* 2H-AgAlO2, +1% biaxial strain in the (0001) plane: DFT-PBEsol calculated band gap 1.58 eV; vs experiment: unstrained AgAlO2 (β, cristobalite type): band gap = 2.83 eV